DFT results

MACE-MPA-0 (machine-learned potential) predicts that RhCu2Al3 [P4/mmm, no. 123] has an E_f of -0.5 eV per atom.
LDA predicts that Sc4HfAl2 [R-3m, no. 166] has a theoretical band gap of 0.0 eV.
PBEsol gives the (110) surface of AgSbTe2 [Fd-3m, no. 227] (6.0 Å thick layer) an electron affinity χ of 4.0 eV.
v2-sregTM gives Ga3Al2As5 [C2/m] a theoretical band gap of 0.0 eV. In experiments on Al0.40Ga0.60As (alloy, F-43m), the band gap is 1.92 eV (film, 296 K, band-edge photoluminescence peak energy, composition by AES).